First-principles data

gaseous diisopropyltellurium (Te(iPr)2), Te atom (bonded to 2 C), one molecule in free space; r2SCAN ΔSCF on r2SCAN+rVV10 geometries (remark: its lab check passed, but lacked some of these elements; its calibration, in a metal, may not carry over); vacuum-referenced Te 3d5/2 core-level binding energy calibrated against one experimental peak: 578.97 eV